Simulation summary

crystal; system; functional; remark; adsorption energy (negative if bound) [eV]
SiBr4 adsorbed on hydroxylated monoclinic HfO2(-111), with 2.3 terminal OH and 2.3 bridging OH per nm²; coverage 0.76 per nm², intact; HSE06-D3//r2SCAN+rVV10; "not checked against measurements; partly dissociated, with a bond stretched by over 18%; distant slab atoms move, so it may depend on the cell's size; at best metastable, as a reacted form is lower in r2SCAN+rVV10"; -2.07